Calculated properties

| crystal | symmetry | case | functional | remark | ordinary Hall coefficient R0 at 295 K in a weak field parallel to a (negative for electron-like carriers) [×10⁻¹⁰ m³/C] | ordinary weak-field Hall coefficient at 295 K with the field along the c axis (negative for electron-like carriers) [×10⁻¹⁰ m³/C] | orientationally averaged weak-field ordinary Hall coefficient at 295 K [×10⁻¹⁰ m³/C] |
|---|---|---|---|---|---|---|---|
| TaGe₂ | P6₂22 | r2SCAN-relaxed structure | PBEsol + Boltzmann transport with a constant mean free path | the same calculation in r2SCAN missed its lab check | 3.79 | 4.18 | 3.92 |